Calculated properties

Compound	Space group	Functional	Average interband ε₂ between 800 and 2500 nm
hafnium tantalum boride HfTaB2	#38	DFT (r2SCAN)	13
intermetallic Ti3InAl2	#123	DFT (r2SCAN)	27
CaIrIn4	Pmma	DFT (r2SCAN)	20
intermetallic Zr2Ti3Al	#190	DFT (r2SCAN)	36
NbVNi6	Pmm2	DFT (r2SCAN)	42
strontium platinum germanide Sr2Pt2Ge	#15	DFT (r2SCAN)	22
YFe2C2	Fddd	DFT (r2SCAN)	25
barium zinc aluminum silicide Ba2Zn3Al4Si	#115	DFT (r2SCAN)	35
erbium cobalt carbide ErCoC2	#38	DFT (r2SCAN)	16
intermetallic SrPtCuAl5	#44	DFT (r2SCAN)	29
rhodium copper boride RhCuB	#43	DFT (r2SCAN)	36
lanthanum gold silicide LaAuSi3	#107	DFT (r2SCAN)	35